Calculated properties

ordered Si0.75Ge0.25O2 (space group C2, no. 5) / r2SCAN / mean distance from Si to its 4 nearest neighbours: 1.615 Å / mean distance from Ge to its 4 nearest neighbours: 1.735 Å
SiGe3N4O2 (space group P1, no. 1) / PBE / mean distance from Si to its 4 nearest neighbours: 1.725 Å
HfSi3O8 (space group C2) / PBE / mean distance from Si to its 4 nearest neighbours: 1.629 Å
indium disilicate (space group C2/m, no. 12) / LDA / mean distance from Si to its 4 nearest neighbours: 1.629 Å
Mg4Sn2SiGeN8 (space group P1, no. 1) / PBEsol / mean distance from Si to its 4 nearest neighbours: 1.768 Å
Sn4Ge10SiC (space group Pm, no. 6) / PBEsol / mean distance from Si to its 4 nearest neighbours: 2.361 Å / mean distance from C to its 4 nearest neighbours: 2.239 Å
Ge9SnSi2 (space group Cm) / LDA / mean distance from Si to its 4 nearest neighbours: 2.387 Å / mean distance from Sn to its 4 nearest neighbours: 2.586 Å
magnesium metasilicate (space group C2/m, no. 12) / PBEsol / mean distance from Si to its 4 nearest neighbours: 1.662 Å
SiGeS2Se2 (space group P1, no. 1) / LDA / mean distance from Si to its 4 nearest neighbours: 2.199 Å
Ge2Sn3SiN8 (space group Cm, no. 8) / PBE / mean distance from Si to its 4 nearest neighbours: 1.950 Å / mean distance from Sn to its 4 nearest neighbours: 2.119 Å
Si3GeN4O2 (space group P1, no. 1) / PBE / mean distance from Si to its 4 nearest neighbours: 1.716 Å
Sc2TiSiO7 (space group Cm, no. 8) / LDA / mean distance from Si to its 4 nearest neighbours: 1.641 Å / mean distance from Ti to its 4 nearest neighbours: 1.812 Å
CdSnSiGeO7 (space group P1, no. 1) / PBE / mean distance from Si to its 4 nearest neighbours: 1.650 Å
Ge2SiN4 (space group Pm, no. 6) / PBEsol / mean distance from Si to its 4 nearest neighbours: 1.760 Å
Ge3SnSi2N8 (space group Pm) / PBEsol / mean distance from Si to its 4 nearest neighbours: 1.769 Å / mean distance from Sn to its 4 nearest neighbours: 1.985 Å
ordered Ge0.75Si0.25 (space group Cm, no. 8) / r2SCAN / mean distance from Si to its 4 nearest neighbours: 2.411 Å